Compound & Space group & System & expt. & Theory & Remark & Result \\
\hline
chalcopyrite CdGeP2 & I-42d & P on Cd's site & - & r2SCAN with HSE06 band edges & - & emission bandwidth at 300 K for hole capture by a center of charge 0 0.33 eV \\
orthorhombic Mg$_2$GaSbN$_4$ & #31 & substitutional Nd on the Mg site, in equilibrium with the phases into which the crystal would decompose & - & r2SCAN with HSE06 band edges & - & defect formation energy at mid-gap 1.14 eV \\
AcHBrCl & R3m & - & - & r2SCAN+rVV10 & - & formation energy -2.02 eV atom⁻¹ \\
GaN (gallium nitride) & - & In-H pair (In$_{\mathrm{Ga}}$–H$_{\mathrm{i}}$) & - & DFT-HSE06 & - & metastable (-1/0) defect level above the top of the valence band 2.20 eV; metastable (-1/0) defect level below the bottom of the conduction band 1.00 eV \\
triclinic MoNF$_3$ & #2 & - & - & r2SCAN+rVV10 & - & atomic volume 14.7 A^3/atom \\
cubic Mg$_2$RuH$_6$ & #225 & (111) surface plane, MgH$_3$ termination above Ru & - & DFT-r2SCAN & - & energy of occupied surface states above the valence band maximum 0.10 eV; mean in-plane tensile surface stress 0.2 N/m \\
B2 cesium chloride & - & (321) surface plane, CsCl termination above CsCl, from the bulk band edges & CsCl (Pm-3m): ionisation energy 7.71 eV (photoelectric threshold) & DFT-HSE06 & - & valence band maximum below the vacuum level 6.64 eV \\
PtIn6Ge2O9 & Fm-3m & Eu on In's site & - & r2SCAN with HSE06 band edges & - & (+1/+2) defect level above the top of the valence band 0.32 eV; (+1/+2) defect level below the bottom of the conduction band 2.23 eV; (0/+1) defect level above the top of the valence band 1.66 eV; (0/+1) defect level below the bottom of the conduction band 0.88 eV; (-1/0) defect level above the top of the valence band 1.73 eV; (-1/0) defect level below the bottom of the conduction band 0.82 eV \\
monoclinic LaAgW$_2$O$_8$ (silver lanthanum tungstate) & #12 & (010) surface plane, La termination above 2 O and W, from the bulk band edges & - & DFT-HSE06 & - & valence band maximum below the vacuum level 5.74 eV \\
hexagonal barium aluminate & #173 & (10$\bar{1}$0) surface plane, O termination above 2 Al, from the bulk band edges & - & DFT-r2SCAN & - & valence band maximum below the vacuum level 6.92 eV \\
tetragonal Sr$_2$CuMnO$_3$S & #129 & dilute substitutional F on the O site & - & DFT-r2SCAN & with a chemical potential of -2.58 eV for the replaced atom & solution energy referenced to the solute's elemental chemical potential -4.31 eV \\
SrThBr6 & Pmma & interstitial Sr & - & DD-RSH-CAM & further charges may be stable & (+1/+2) defect level above the top of the valence band 4.27 eV; (+1/+2) defect level below the bottom of the conduction band 0.56 eV \\
SiC (silicon carbide) & - & diffusion of interstitial N, 4H, 1- charge state & - & RPA+ on HSE06's orbitals & this method missed its lab check & migration barrier in the (0 0 1) plane 2.53 eV \\
monoclinic Cu$_2$MgSiSe$_3$S & #8 & substitutional P on the Si site & - & r2SCAN with HSE06 band edges & - & (0/+1) defect level above the top of the valence band 1.24 eV; (0/+1) defect level below the bottom of the conduction band 0.97 eV; (-1/0) defect level above the top of the valence band 1.54 eV; (-1/0) defect level below the bottom of the conduction band 0.67 eV \\
tetragonal SrAgSF & #129 & (001) surface plane, half a plane of Ag termination above S & - & DFT-r2SCAN & - & surface energy σ 0.88 J/m^2 \\
monoclinic Ca$_4$LaO(BO$_3$)$_3$ (lanthanum calcium oxyborate) & #8 & substitutional Pr on the Ca site, site 4b at 0.13 0.32 0.34, in the growth that favours it most & - & r2SCAN with HSE06 band edges & further charges may be stable & formation energy (charge +1, Fermi level at VBM) -3.73 eV \\
tetragonal KNbF$_6$ (potassium hexafluoroniobate) & #132 & (110) surface plane, F termination above 2 F, from the bulk band edges & - & DFT-HSE06 & - & E$_{vac}$ − E$_{CBM}$ 3.39 eV \\
W (tungsten) & - & diffusion of interstitial W, path: the easiest that leads in all three directions & - & r2SCAN on a learned potential's paths & - & migration barrier E$_m$ for 3D percolation 0.22 eV \\
LiTaO$_3$ (lithium tantalate) & - & diffusion of the N$_{\mathrm{O}}$-V$_{\mathrm{O}}$ complex, rhombohedral, 1+ charge state & - & RPA+ on HSE06's orbitals & this method missed its lab check & migration barrier in the (0 0 1) plane 1.82 eV \\
In4AsP3 & P-43m & (100) surface, ending in half a plane of AsP over 2 In, from the bulk band edges & - & r2SCAN+rVV10 & - & valence band maximum below the vacuum level 5.33 eV \\
trigonal Sr$_3$MnSn$_2$O$_9$ & #164 & (01$\bar{1}$1) surface plane, Sr$_3$O$_3$ termination above MnSn$_2$O$_6$, from the bulk band edges & - & r2SCAN+U & - & valence band maximum below the vacuum level 4.40 eV \\
monoclinic Fe$_2$InO$_4$ & #13 & (20$\bar{1}$) surface plane, O termination above Fe, O, O, In, O, Fe and O, from the bulk band edges & - & DFT-HSE06 & - & E$_{vac}$ − E$_{CBM}$ 3.62 eV \\
ZnS & F-43m & Hf migration by the interstitial mechanism, zinc-blende, charge +4 & - & DFT-r2SCAN & In r2SCAN a form with the displaced host atom further from the guest, or the host further rearranged, lies up to 0.3 eV below the lowest compact form & 3D migration barrier 0.89 eV \\
tetragonal Fe$_2$MnAl & #107 & neutral Mn vacancy, Mn-rich & - & DFT-r2SCAN & - & formation energy 1.38 eV \\
monoclinic GeSb$_4$S$_7$ & #11 & (103) surface plane, S termination above S, half a plane of Ge$_2$S$_2$, Sb, Sb, S, Sb and S & - & r2SCAN+rVV10 & - & mean in-plane tensile surface stress 0.1 N/m \\
bixbyite In2O3 & Ia-3 & C on O's site next to Si on In's site & - & DFT-HSE06 & C_O–Si_In(+3) has rearranged away from the named sites & total magnetic moment in charge state +3 0 μB \\
monoclinic Bi$_{10}$Mo$_3$O$_{24}$ & #5 & Mo vacancy, site 4c at 0.13 0.96 0.93 & - & r2SCAN with HSE06 band edges & further charges may be stable; From another starting structure this defect rearranged the whole cell, so a lower form exists, its energies are upper limits, and its levels may be wrong & E$_{ZPL}$ (hole capture, initial charge -3) 1.92 eV; E$_{rel}$ (h⁺ capture at q = -3) 0.93 eV; emission maximum assuming radiative hole capture by a center of charge -3 0.99 eV; emission bandwidth at 300 K for hole capture by a center of charge -3 0.61 eV \\
monoclinic Al$_2$Se$_3$ (aluminum selenide) & #9 & substitutional N on the Se site, site 4a at 0.36 0.41 0.12 & - & r2SCAN with HSE06 band edges & further charges may be stable & spectral width of the emission at T = 300 K (e⁻ capture, initial q = 0) 0.41 eV \\
orthorhombic MnPt$_3$O$_6$ & #65 & (100) surface plane, half a plane of O termination above half a plane of Pt, half a plane of O and MnPtO$_2$, from the bulk band edges & - & DFT-HSE06 & - & E$_{vac}$ − E$_{CBM}$ 5.04 eV \\
orthorhombic LiRuO$_2$ & #58 & (301) surface plane, LiRuO$_2$ termination above LiRuO$_2$ & - & DFT-r2SCAN & - & E$_{vac}$ − E$_F$ 4.32 eV \\
sinoite (disilicon dinitride oxide) & - & N-O pair (N$_{\mathrm{O}}$–O$_{\mathrm{N}}$) & - & DFT-r2SCAN & - & lowest total energy found for defects 3.89 Å apart minus that of the nearest pair in the 0 charge state 0.42 eV \\
orthorhombic C$_8$H$_4$CuN$_2$O$_4$ & #62 & - & - & r2SCAN+rVV10 & - & monolayer thickness excluding van der Waals radii 9.92 angstrom; interlayer d-spacing of the bulk 7.62 angstrom; shortest interlayer contact 1.90 angstrom \\